Simulation summary

α-cristobalite SiO2(101) surface with 4.9 single silanol groups per nm², band of the Si-O stretch of OH bonded to Si (mixed with the motion of the slab's own bonds; bend of OH bonded to Si; 6 modes per cell) at the reacting site after the step O-SiMe3* + WF6 → O-WF5* + SiMe3F (earlier: SiMe3(NMe2) binds at O-H and loses NMe2 as HNMe2), A_cell = 1.6 nm² by rev-vdW-DF2 (remark: the product may have lower forms) → mean bond distance of the stretching bonds 1.634 Å